rev-vdW-DF2//r2SCAN+rVV10 gives (2,4-dimethylpentadienyl)(ethylcyclopentadienyl)ruthenium adsorbed on a full inhibitor layer of acetylacetone (enol) (bound by Hacac → C5H7O2* + ½ H2; 2.7 per nm²), less one molecule per cell, on bare (111) face of copper (1.48 nm² cell) (remark: not checked against measurements) an energy change on adsorption of the intact molecule (negative if bound) of -0.93 eV.

optB88-vdW//r2SCAN+rVV10 predicts that MoO2Cl2 adsorbed on a full inhibitor layer of 1,3-diisopropylimidazol-2-ylidene (bound by IiPr → C9H15N2* + ½ H2; 1.7 per nm²) on clean TiN(100) (1.78 nm² cell) (remark: not checked against measurements; its electronic state is in doubt) has an energy change on adsorption of the intact molecule (negative if bound) of -3.62 eV.

r2SCAN+rVV10 gives HfCl4 adsorbed on a full inhibitor layer of aniline (bound by aniline + OH* → C6H6N* + H2O; 4.6 per nm²), less one molecule per cell, on hydroxylated m-HfO2(-111) (2.3 terminal OH/nm², 2.3 bridging OH/nm²) (1.31 nm² cell) (remark: not checked against measurements) an energy change on adsorption of the intact molecule (negative if bound) of -0.68 eV.

rev-vdW-DF2//r2SCAN+rVV10 predicts that MoO2Cl2 adsorbed on a full inhibitor layer of butanethiol (bound by BuSH → C4H9S* + ½ H2; 6.1 per nm²) on bare (110) face of tungsten (1.48 nm² cell) (remark: not checked against measurements; it binds more strongly between the inhibitors; the adsorbed precursor is ionized, so this holds only at about one per cell) has an energy change on adsorption of the intact molecule (negative if bound) of -0.65 eV.

optB88-vdW//r2SCAN+rVV10 gives (1,3-cyclohexadiene)(methylcyclopentadienyl)iridium adsorbed on bare Ru(0001) (1.01 nm² cell) (remark: not checked against measurements; crowded by its periodic images; the adsorbed molecule has a nearly broken bond) an energy change on adsorption of the intact molecule (negative if bound) of -2.99 eV.

HSE06-D3(BJ)//r2SCAN+rVV10 predicts that HfCl4 adsorbed on a full inhibitor layer of phenylphosphonic acid (bound by PhPO3H2 + OH* → PC6H6O3* + H2O; 3.4 per nm²) on amorphous SiO2 with 4.1 OH per nm² (1.45 nm² cell) (remark: not checked against measurements; includes a rearrangement of the surface; one patch of a glass that a learned potential made; the slab has a lower form) has an energy change on adsorption of the intact molecule (negative if bound) of -1.57 eV.